compound  space group  case  method  remark  result
YRuSi  P4/nmm, no. 129  -  DFT (r2SCAN)  without LO-TO splitting  highest optical phonon frequency at Γ 349 1/cm
V2MoRu  Fm-3m, no. 225  at the lattice parameters of Nb2MoRu  rSCAN  doubtful  Fermi-surface average of vF 2.267 10⁵ m/s